Calculated properties

La2PtGe3 (space group Imm2) was studied in r2SCAN, where its lowest optical phonon at the zone centre (negative if imaginary) equals 30.97 cm⁻¹.